crystal  symmetry  system  theory  remark  result  experiment
Al2GaInP4  Cm, monoclinic  -  DFT (LDA)  -  energy relative to the Pm order with 62% unlike pairs 0.277 meV/atom  -
SnCr3Tm2Ge4  C2/c, monoclinic  -  DFT-PBE  -  lattice constant a 11.32 Å; lattice constant b 12.92 Å; lattice constant c 5.781 Å; β of the conventional cell 119.6 °  -
hexagonal lithium iodide  -  -  DFT-PBE  -  shear modulus (Hill average) 5.27 GPa; Young's modulus (Hill average) 14.11 GPa; elastic constant C11 22.03 GPa; elastic constant C12 11.82 GPa; elastic constant C13 10.02 GPa  LiI (NaCl structure, Fm-3m): shear modulus 10.89 GPa (polycrystal, 298 K, Voigt-Reuss-Hill average of single-crystal constants, from single-crystal elastic constants), Young's modulus 27.45 GPa (polycrystal, 298 K, Voigt-Reuss-Hill average of single-crystal constants, from single-crystal elastic constants)
BaSnHf2O6  Pmm2  +0.8% biaxial strain in the (001) plane  MACE-MPA-0 (machine-learned potential)  -  energy relative to the unstrained cell 1.626 meV/atom; mean in-plane stress, positive in tension 2.179 GPa  -
cubic calcium fluoride  -  -  rSCAN  -  lowest optical phonon at the zone centre (negative if imaginary) 276.2 cm⁻¹  -
Fe3CuO2F6  P2_1/c, monoclinic  -  DFT-r2SCAN  -  largest spin moment on one atom 4.100 μB  -
CrTiC2  R-3m, rhombohedral  -3.6% uniaxial strain along [0001]  DFT-r2SCAN  without LO-TO splitting  highest zone-center phonon frequency 759 cm-1  -
Hf2ZrVSe8  P-3m1  -  PBE+D3(BJ)  -  density of states within about 0.4 eV of the Fermi level 0.324 states/eV per atom; spin polarisation near the Fermi level 52.38 %; largest spin moment on one atom 1.232 μB  -
PbSi2N4  I-42d, tetragonal  on the lattice of GeSi2N4  GFN1-xTB (tight binding)  -  calculated band gap 2.80 eV  -
A15 Nb3Sn  Pm-3n  -  DFT (LDA)  doubtful: the average over energy may be far from the value at the Fermi level itself, and can even change the other way  density of states within about 0.2 eV of the Fermi level 1.491 states/eV per atom  -
Mo4S4SeTe3  Cm  -1.6% biaxial strain in the (100) plane  GLLB-SC  -  mean electron effective mass 0.65 m_e  -
spinel nickel germanate  -  -0.8% biaxial strain in the (001) plane  PET-OMat-S (machine-learned potential)  -  energy relative to the unstrained cell 1.157 meV/atom; mean in-plane stress, positive in tension -2.199 GPa  -
ScInGa2O6  R3  on the lattice of ScInAl2O6  HSEsol  -  calculated band gap 5.06 eV  -
GeSi5N8  Pm  +2.4% uniaxial strain along [001]  DFT-PBEsol  -  volume 10.9 Å³/atom  -
bismuth(III) telluride (Bi2Te3)  R-3m, rhombohedral  +1.6% biaxial strain in the (0001) plane, other dimensions held  GFN1-xTB (tight binding)  without LO-TO splitting  highest zone-center phonon frequency 170 cm-1  unstrained Bi2Te3 (R-3m): highest zone-centre phonon 134 cm⁻¹ (single crystal, 298 K, A1g Raman mode, bulk, Raman spectroscopy)
orthorhombic tridymite (silicon dioxide)  C222_1, orthorhombic  -1.5% uniaxial strain along [010]  DFT-PBEsol  -  longest distance from Si to its first shell of neighbours 1.621 Å; mean transverse strain 0.491 %  -
In5AlAs6  Cm, monoclinic  +2% uniaxial strain along [010], other dimensions held  PBE+D3(BJ)  -  energy relative to the unstrained cell 3.229 meV/atom; uniaxial stress, positive in tension 1.860 GPa  -
Zr5CaBa4O15  Cmmm, orthorhombic  -  DFT-PBE  -  lattice constant a 5.959 Å; lattice constant b 29.72 Å; lattice constant c 4.210 Å; density 5.726 g/cm³; mean distance to the nearest neighbour 2.267 Å; shortest distance from Ba to its first shell of neighbours 2.937 Å  -
MnCuO2  P-1, triclinic  +3% uniaxial strain along [001]  SevenNet-0 (machine-learned potential)  -  energy relative to the unstrained cell 4.526 meV/atom; uniaxial stress, positive in tension 4.764 GPa  -
Cs4HfGeCl12  R-3m  -  DFT (LDA)  -  mean electron effective mass 1.01 m_e  -
Co2NiCu2  P3m1  -0.75% uniaxial strain along [0001]  DFT-PBEsol  -  lattice constant a 2.477 Å; lattice constant c 20.14 Å; density 9.422 g/cm³; mean distance to the nearest neighbour 2.437 Å; shortest distance from Ni to its first shell of neighbours 2.408 Å; longest distance from Ni to its first shell of neighbours 2.477 Å  -
NiCoSi4  P4/mmm, tetragonal  +2% uniaxial strain along [001]  DFT-PBE  -  density of states within about 0.2 eV of the Fermi level 0.208 states/eV per atom; energy relative to the unstrained cell 1.520 meV/atom; uniaxial stress, positive in tension 2.341 GPa  -
niobium diselenide (NbSe2)  -  sheet  DFT-PBEsol  -  density of states within about 0.2 eV of the Fermi level 0.871 states/eV per atom  -
PtHfS4  -  sheet, +1.5% biaxial strain in its plane  rSCAN  -  energy relative to the unstrained cell 4.126 meV/atom; mean in-plane stress, positive in tension 1.317 N/m  -